- sixth transition state in the aqueous cleavage of the Si-N bond of Si(NHSiH3)2(NH2)-NH2 (a cluster model of silicon nitride) by water (helped by H3PO4), 3 further explicit waters, etchant at 1 mol/L, associative path; at this point: Si-N breaks: ωB97M-V/SMD//B3LYP-D4 WBI of the Si–N bond to the leaving group 0.15, IAO partial charge of the central Si 1.78 e, IAO atomic charge on the departing N atom -0.83 e
- chlorine incorporated in place of oxygen in an amorphous oxide of In, Ga and Zn in the atomic ratio 4:1:1, O site with original O–In bond lengths of 2.13, 2.18, 2.26 and 2.32 Å, E_F at the CBM, referenced to ½Cl2 and ½O2: DFT-r2SCAN (remark: a learned potential made the glass; not checked against measurements; one site in one model; may include the glass's own relaxation) defect formation energy E^f[X^q] for q = +1 1.61 eV
- interstitial F atom beneath the Ir(111) surface, 1.7 F atoms/nm², lowest-energy site 2.15–4.3 Å below the surface: rev-vdW-DF2 F z-coordinate relative to the top atoms of the clean slab (positive towards vacuum) -3.49 Å, distance from the fluorine atom to its nearest iridium neighbor 1.99 Å, Bader charge on F -0.62 e
- gaseous InEt, name: ethylindium: ωB97M-V without VV10//ωB97X-D3(BJ) (remark: not checked against measurements) mean static electronic polarizability volume α′ 11.7 Å^3